We ran r2SCAN ΔSCF on r2SCAN+rVV10 geometries on a surface Hf atom (bonded to 5 O and N, and to O of the adsorbate; 1.1 Å below the adsorbate-free surface's top heavy atom) beside intact adsorbed hexafluoroacetylacetone (enol) on aminated monoclinic HfO2(001), with 3.8 bridging NH2 and 3.8 bridging OH per nm² (coverage 0.95 per nm²) (remark: its lab check passed, but had no case like this; the surface is metastable, as it has a lower form; at best metastable, as a reacted form is lower; a bond of the surface opens; less sure for a transition metal in a compound) and found that its E$_B$(Hf 4f7/2) − E$_B$(substrate Hf 4f7/2) is -0.11 eV, its Hf 4f7/2 CLS in the initial-state approximation, relative to the substrate peak is -0.24 eV and its Hf 4f7/2 XPS shift due to final-state effects, measured from the substrate's own peak is 0.13 eV.